First-principles data

With HSE06 hybrid DFT, we obtain for an O vacancy defect near the interface of an amorphous Al2O3 film with a β-Ga2O3(-201) substrate (layer: amorphous Al2O3, distance from interface 1: 1.4 Å, bonded atoms: 3 Al) (remark: one site in one model; a metastable level; a lower structure may be missing; this method missed its lab check; includes rebonding) a vertical level above valence band of β-Ga2O3 (charge +1 to +2) of 1.61 eV, an energy gained by relaxing the defect in charge state +2 from the geometry of charge state +1 of 2.56 eV and a mass-weighted displacement ΔQ between charge states +2 and +1 of 7.1 amu^½ Å.